Simulation summary

1. SbBiSeTe2, 2D slab: HSE06 calculated E_gap 1.13 eV
2. Sb2Se2Te, sheet, two layers, turned 180°, Se over Se: r2SCAN+D3(BJ) calculated direct gap Eg,dir 0.971 eV
3. CrPI, 2D slab, 2L, θ = 180°, P atop Cr: rev-vdW-DF2 electronic density of states near the Fermi level (within about 0.2 eV) 0.607 states/eV per atom, spin polarization around the Fermi energy 98.37 %, maximum local spin moment 2.365 μB, interlayer binding energy of the bilayer 0.463 J/m2
4. Hf4Pt2AlGa (Pmmm, No. 47), superlattice period 1 + 1: MACE-MPA-0 (machine-learned potential) incompressibility 140 GPa
5. Cu2OS (P-4m2, No. 115): RPBE calculated E_gap 0.00 eV
6. MoSeTe, sheet, two layers, turned 180°, Te over Se: PBE+D3(BJ) (remark: doubtful) E_vac − E_CBM 4.70 eV
7. LuZr (P-3m1, No. 164), superlattice period 4 + 4: MACE-MPA-0 (machine-learned potential) atomic volume 25.9 Å³ per atom
8. ScInGa2O6 (R3, No. 146), superlattice period 2 + 2: SevenNet-l3i5 (machine-learned potential) atomic volume 11.3 Å³ per atom